Calculated properties

At the rev-vdW-DF2 level, the dissociation of adsorbed Co(CH$_{2}$CHCH$_{2}$)(CO)$_{3}$ into adsorbed Co(CO)$_{3}$ and CH$_{2}$CHCH$_{2}$ on Si-terminated CoSi$_{2}$(111) with 6.1 preadsorbed I atoms per nm² (1.49 nm² cell) (remark: the barrier may be far too high, as the path may not begin at the reactant's lowest pose; the layer rearranges into a higher form than its reference, and a lower one may exist; the search may have missed a lower arrangement of the layer; a lower path may have been missed) shows a Co–C distance in the transition state, breaking bond of 2.58 Å, an abs(ν$_{imag}$) at the TS, rigid slab of 48 cm^-1, a net adsorbate charge at the transition state from Bader analysis of -1.30 e and a ΔZPE‡ (forward) of -0.10 eV.
According to rev-vdW-DF2, the reaction CoCp(CO)2* → Co(CO)2* + (Cp)* on Co/Si-terminated CoSi(100) precovered with 1.9 (Cp) per nm² (1.56 nm² cell) (remark: the barrier may be far too high, as the path may not begin at the reactant's lowest pose) has a Co–C distance in the transition state, breaking bond of 2.71 Å, an abs(ν$_{imag}$) at the TS, rigid slab of 59 cm^-1, a net adsorbate charge at the transition state from Bader analysis of -1.05 e and a ΔZPE‡ (forward) of -0.10 eV.
At the rev-vdW-DF2 level, Co(CO)$_{2}$* → Co(CO)* + CO* on CO-precovered (6.6 nm⁻²) Al/Co-terminated CoAl(110) (0.91 nm² cell) shows a Co–C distance in the transition state, breaking bond of 2.53 Å, an abs(ν$_{imag}$) at the TS, rigid slab of 94 cm^-1, a net adsorbate charge at the transition state from Bader analysis of -0.81 e and a ΔZPE‡ (forward) of -0.03 eV.